Computed values

H2 adsorbed on Ru(0001) precovered with 1.3 dmbd per nm², 1.59 nm² cell, dmbd: 2,3-dimethylbutadiene by RPBE//rev-vdW-DF2 (remark: the same calculation in rev-vdW-DF2 missed its lab check on clean surfaces; it may split as it lands; the clean surface's cell may differ in width) → weakening of adsorption relative to the clean surface (positive if weaker) 0.08 eV
H<sub>2</sub> adsorbed on Mo(110) already carrying 2.9 (CH<sub>3</sub>)<sub>3</sub>CN adsorbates per square nanometre, A = 1.75 nm² by RPBE//rev-vdW-DF2 (remark: the same calculation in rev-vdW-DF2 missed its lab check on clean surfaces; an adsorbed state may be short-lived; it may split as it lands; the clean surface's cell may differ in width) → weakening of adsorption relative to the clean surface (positive if weaker) 0.14 eV